DFT results

formula  symmetry  method  remark  surface energy [J/m²]
Sr7Ge2Te3(20-1) surface  C2/m  r²SCAN+rVV10  perhaps lowered by a distortion  0.59